crystal & symmetry & case & method & remark & result & expt. \\
\hline
ZrTiGe2Si2 & C2 & (100) surface, 8.8 Å film & PBE & - & average nearest-neighbor distance 2.578 angstrom; slab thickness d between the centres of the outermost atoms 6.859 angstrom; minimum atomic pair distance r_min 2.396 angstrom & - \\
monoclinic Ba2SbVO6 & Pm & - & LDA+U & - & mean density of states in a window of roughly ±0.4 eV centred on EF 0.110 states/eV per atom; spin polarization ratio near the Fermi energy 58.84 %; maximum local spin moment 0.766 μ_B & - \\
beta-bismuth(I) iodide & - & Se_I (site 2 of 2), 1 out of 12 & r2SCAN+D3(BJ) & doubtful & total spin moment per cell 0.000 μ_B; maximum local spin moment 0.000 μ_B & - \\
rhombohedral ordered In0.5Al0.5Sb & R3m & (11-20)-oriented surface, t_film = 4.5 Å & PET-OMat-S (machine-learned potential) & - & surface energy σ 0.36 J/m^2 & - \\
GaAl3Sb3As & Amm2 & - & r2SCAN & - & formation enthalpy -0.29 eV per atom & - \\
white tin (elemental tin) & - & (110)-oriented surface, t_film = 10.5 Å & PBE & - & work function φ 4.18 eV & Sn (β, I41/amd): work function 4.5 eV (outgassed surface, photoelectric threshold) \\
NaLiNb4O10 & C2/m & - & SevenNet-l3i5 (machine-learned potential) & - & maximum phonon frequency at Γ (simulation cell) 782.8 1/cm & - \\
orthorhombic FeTeS & Pmn2_1 & - & MACE-MPA-0 (machine-learned potential) & doubtful: it relaxed to a cell whose proportions differ from the given one's by over 8% & Hill-averaged shear modulus GH 51.04 GPa; aggregate Young's modulus Y (VRH) 125.6 GPa; Poisson's ratio (Voigt–Reuss–Hill average) 0.230; longitudinal wave velocity of the polycrystalline aggregate 4.581 km s⁻¹; S-wave velocity of the polycrystalline material 2.711 km s⁻¹; θD from the mean sound velocity 346.5 K & - \\
rock-salt InN & Fm-3m & (001) surface, 4.6 Å film & PBE & doubtful: it includes the strain energy of another functional's geometry & surface energy σ 0.77 J/m^2 & - \\
tetragonal ordered AlAs0.5Sb0.5 & P-4m2 & P_As, 1 out of 8 & PBE+D3(BJ) & - & computed largest spacing between adjacent energy levels near the Fermi level 0.746 eV; computed HOMO-LUMO gap 0.746 eV & - \\
tetragonal YOI (yttrium oxide iodide) & P4/nmm & two-dimensional (2D) nanosheet, 1-layer slab & LDA & - & computed band gap Eg 3.42 eV & - \\
tetragonal zirconium copper silicide (ZrCuSi2) & P4/nmm & (100)-oriented surface, t_film = 7.4 Å & PBEsol & - & average nearest-neighbor distance 2.452 angstrom; slab thickness d between the centres of the outermost atoms 5.698 angstrom; minimum atomic pair distance r_min 2.264 angstrom & - \\
NiCu2 & I4/mmm & (001) surface, 10.6 Å film & SevenNet-l3i5 (machine-learned potential) & - & surface energy σ 1.46 J/m^2 & - \\
monoclinic ordered Ge0.5Si0.5O2 & P2_1/c & (010)-oriented surface, t_film = 8.7 Å & revPBE+D3 & - & electron affinity χ 5.36 eV & - \\
stishovite (silicon(IV) oxide) & - & (100)-oriented surface, t_film = 6.3 Å & non-SCC DFTB (tight binding) & - & surface energy σ 0.87 J/m^2 & SiO2 (phase not stated): mean surface energy 0.287 J/m² \\
orthorhombic hafnium tantalum carbide (HfTa2C3) & Immm & (010)-oriented surface, t_film = 6.7 Å & PET-OMAD-S (machine-learned potential) & - & surface energy σ 1.80 J/m^2 & - \\
rhombohedral SnSSe & R3m & neutral Se_Sn (site 2 of 2), 24 atoms/cell & PBEsol & - & mean radial shift ⟨Δr⟩ of the defect's first neighbours (negative if inward) -0.039 angstrom; maximum displacement of a host atom from its unrelaxed position 0.058 angstrom & - \\
GeSiCSn & P3m1 & (11-20) surface, 5.6 Å film & PBE+D3(BJ) & - & mean density of states in a window of roughly ±0.2 eV centred on EF 0.324 states/eV per atom & - \\
BC8 germanium & - & neutral Ar_i, 32-atom supercell, elemental reference states & r2SCAN & - & E_form 3.92 eV & - \\
orthorhombic intermetallic Fe3Co & Pmma & Ni_Co, Ni doping level: 25% & PBEsol & - & spin polarization ratio near the Fermi energy -16.20 %; total spin moment per cell 35.47 μ_B; maximum local spin moment 2.639 μ_B & - \\
TlGaTeS & R3m & - & PBEsol+D3(BJ)-ATM & - & formation enthalpy -0.20 eV per atom & - \\
trigonal MnSiSb2 & P3m1 & - & LDA & - & magnetic moment 0.79 μB/atom & - \\
orthorhombic zirconium nickel silicide (ZrNiSi2) & Pmn2_1 & (100)-oriented surface, t_film = 5.8 Å & PET-OMat-S (machine-learned potential) & - & surface energy σ 1.39 J/m^2 & - \\
HfSnO4 & I41md & (110) surface, 9.6 Å film & HSE06@PBE & - & computed band gap Eg 4.08 eV & - \\
VCoSb & F-43m & Mo substituting for V, 1 in 8 & PBEsol & - & mean density of states in a window of roughly ±0.4 eV centred on EF 1.046 states/eV per atom; spin polarization ratio near the Fermi energy 79.72 %; total spin moment per cell 8.995 μ_B; maximum local spin moment 1.305 μ_B & - \\
rhombohedral ordered Si0.5Ge0.5 & R-3m & (11-20)-oriented surface, slab thickness 7.9 Å, H-passivated & HSE06 & - & computed direct band gap 1.803 eV & - \\
orthorhombic potassium sodium gold oxide (KNa2AuO2) & Pnnm & - & PBE & - & formation enthalpy -1.08 eV per atom & - \\
SrMgSnZrO6 & I-4 & - & rigid-ion Morse (force field) & - & maximum phonon frequency at Γ (simulation cell) 920.1 1/cm & - \\
tetragonal ordered In0.5Al0.5MnGe & P4mm & Si_Ge (next to 1 Al, 4 In and 4 Mn), Si doping level: 25% & MS2 & - & mean density of states in a window of roughly ±0.4 eV centred on EF 0.287 states/eV per atom; spin polarization ratio near the Fermi energy -8.78 %; total spin moment per cell 7.519 μ_B; maximum local spin moment 1.904 μ_B & - \\
orthorhombic SnZrGe2O8 & C222 & - & PBEsol & - & Hill-averaged shear modulus GH 56.65 GPa; aggregate Young's modulus Y (VRH) 153.0 GPa; maximum phonon frequency at Γ (simulation cell) 816.2 1/cm; energy of mixing ΔE_mix (reference states: SnGeO4 and ZrGeO4, both in space group I-4m2) 8.612 meV atom⁻¹; Poisson's ratio (Voigt–Reuss–Hill average) 0.350; longitudinal wave velocity of the polycrystalline aggregate 6.737 km s⁻¹ & - \\
bcc indium metal & - & Ag_In, 1 out of 32 & PBEsol & doubtful & substitutional energy -0.01 eV & - \\
tetragonal PdBi2 & - & - & LDA & - & mean density of states in a window of roughly ±0.4 eV centred on EF 0.391 states/eV per atom & - \\